Computed values

We ran rev-vdW-DF2 on Sn2IrNa (space group Cmcm) and found that its total magnetic moment per atom is 0.00 μB/atom.

When fluorite-type lutetium dihydride (space group Fm-3m) is calculated with r2SCAN, the total magnetic moment per atom is 0.00 μB/atom.

When LaNbO4 (space group P2/c) is calculated with r²SCAN+rVV10, the total magnetic moment per atom is 0.00 μB/atom.

When OsRe6CN2 (space group P-6m2) is calculated with r2SCAN, the total magnetic moment per atom is 0.00 μB/atom.

We ran r²SCAN+rVV10 on AgGaTeS (space group Cc) and found that its total magnetic moment per atom is 0.00 μB/atom.

We ran r2SCAN on GaNdSrO4 (space group Pnma) (remark: 4f moments left out) and found that its total magnetic moment per atom is 0.00 μB/atom.

We ran r2SCAN on Bi6Sr13O4 (space group Cm) and found that its total magnetic moment per atom is 0.00 μB/atom.

We ran r²SCAN+rVV10 on AlGa2InAs4 (space group I-42m) and found that its total magnetic moment per atom is 0.00 μB/atom.

When Bi12TeO20 (space group I23) is calculated with PBEsol, the total magnetic moment per atom is 0.00 μB/atom.

We ran r2SCAN on CdCa2O3 (space group C2/m) and found that its total magnetic moment per atom is 0.00 μB/atom.

We ran rev-vdW-DF2 on BiTeI (bismuth telluroiodide) (space group P-3m1) and found that its total magnetic moment per atom is 0.00 μB/atom.

When Ni2Ge (dinickel germanide) (space group C2/m) is calculated with r2SCAN (remark: the magnetic order is undecided), the total magnetic moment per atom is 0.06 μB/atom.

When Pt2Ta4N3 (space group P63/mmc) is calculated with PBEsol, the total magnetic moment per atom is 0.00 μB/atom.

We ran r2SCAN on V2CuO5 (space group P-1) (remark: the magnetic order is undecided) and found that its total magnetic moment per atom is 0.12 μB/atom.

When ZrSc3N4 (space group I4/mmm) is calculated with r2SCAN, the total magnetic moment per atom is 0.00 μB/atom.

We ran HSE06 on SrSc2O4 (space group Pnma) and found that its total magnetic moment per atom is 0.00 μB/atom.